DFT-HSE06 run on Hf₂N₃Y₂ [C2/m] finished: density of states within about 0.4 eV of the Fermi level = 0.273 states/eV per atom
HISS run on Cu₅Ge [Cmmm], (100) facet, 5.5 Å film finished: work function = 4.7 eV
mBEEF run on Mn₃Rb₂S₄ [C2/m], point defect Rbᵢ×, 36-atom cell, from the pure elements (remark: not the ground state; doubtful: it includes the strain energy of another functional's geometry) finished: formation energy = 2.4 eV
DFT-PBEsol run on LaIr2O6 [P-31m], neutral Ir vacancy, 27-atom cell finished: density of states within about 0.4 eV of the Fermi level = 0.729 states/eV per atom, net spin moment of the cell = 0.000 μB, largest spin moment on one atom = 0.000 μB